| Formula | Symmetry | System | Theory | Remark | Result |
|---|---|---|---|---|---|
| Pb3Ge2S2Se3 | No. 160 | - | DFT (r2SCAN) | without LO-TO splitting | highest Γ-point phonon frequency 238 cm⁻¹ |
| CaMg3As2N6 | No. 1 | - | PET-OMat-S (machine-learned potential) | - | cell volume per atom 13.1 Å^3/atom |
| ordered Mg1.5Zn0.5PtSi | No. 156 | - | DFT (PBEsol) | - | cell volume per atom 16.2 Å^3/atom |
| lutetium monosilicide | No. 63 | - | LAK | doubtful | avg. Fermi velocity vF 5.663 10⁵ m/s |
| Li5Br4F | R-3m | - | vdW-DF2 | - | hole effective mass (harmonic mean over directions) 1.225 m_e |
| RbLi2SbBr6 | No. 148 | ε_biax = -0.8% in the (0001) plane | DFT (PBEsol) | - | frequency of the lowest Γ-point optical mode (negative values denote imaginary frequencies) 39.58 cm⁻¹ |
| IrPt2Pd | No. 123 | - | DFT (r2SCAN) | - | frequency of the lowest Γ-point optical mode (negative values denote imaginary frequencies) 84.29 cm⁻¹ |
| Na2TlAsSe4 | No. 121 | - | DFT (r2SCAN) | without LO-TO splitting | highest Γ-point phonon frequency 286 cm⁻¹ |
| CaNiBN | No. 129 | - | rMS-RPBEl | - | DOS near EF (about ±0.2 eV) 0.142 states/eV per atom |
| Hf3Mo | Immm | - | hybrid DFT (HSE06) | - | frequency of the lowest Γ-point optical mode (negative values denote imaginary frequencies) 63.85 cm⁻¹ |
| ScSi2TaO8 | No. 119 | - | SG4 | - | calculated direct band gap 3.967 eV |
| TiCuZnAl | No. 47 | - | DFT (r2SCAN) | - | ΔEf -0.27 eV per atom |
| Hf2GaSb3 | No. 115 | - | DFT (r2SCAN) | without LO-TO splitting | highest Γ-point phonon frequency 194 cm⁻¹ |
| ordered Cs0.5Na0.5MgBi | No. 99 | - | DFT (PBEsol) | doubtful: two programs disagree under PBEsol | Poisson's ratio (Voigt–Reuss–Hill average) 0.309 |
| Ba4Zr3PbO12 | No. 229 | +0.8% strain applied along the [111] axis | DFT (r2SCAN) | - | cell volume per atom 15.1 Å^3/atom |
| In2Al2As3P | Amm2 | - | DFT (r2SCAN) | - | mass density 4.509 g/cm^3; ⟨dNN⟩ 2.477 Å; lattice constant a 4.129 Å; b lattice parameter 8.231 Å; length of lattice vector c 11.69 Å; average P-site bond length (4 nearest neighbors) 2.490 Å |
| ordered AgIn0.5Ga0.5Te0.5Se1.5 | No. 1 | - | DFT (PBEsol) | - | ΔEf -0.34 eV per atom |
| BaPt2Al2 | No. 139 | at the lattice parameters of BaPt2Zn2 | hybrid DFT (HSE06) | - | DOS near EF (about ±0.2 eV) 0.458 states/eV per atom |
| Al2InGa | P4/mmm | - | DFT (r2SCAN) | - | ΔEf 0.16 eV per atom |
| Cu3Sc3SiSe8 | No. 81 | ε_biax = -3.6% in the (001) plane | r²SCAN+SOC | - | strain energy per atom 6.514 meV/atom; avg. in-plane stress (+ = tension) -1.221 GPa |
| Ba2As | No. 139 | ε_biax = -1.5% in the (100) plane | DFT (PBEsol) | without LO-TO splitting | highest Γ-point phonon frequency 149 cm⁻¹ |
| Hf2MoPd | No. 123 | - | SCAN | - | DOS near EF (about ±0.2 eV) 0.594 states/eV per atom; avg. Fermi velocity vF 4.332 10⁵ m/s |
| FeIr2Mg3 | No. 123 | - | DFT (r2SCAN) | not the ground state | frequency of the lowest Γ-point optical mode (negative values denote imaginary frequencies) 88.64 cm⁻¹ |
| Hf2SnPtSe8 | No. 10 | - | DFT (r2SCAN) | - | DOS near EF (about ±0.4 eV) 0.225 states/eV per atom |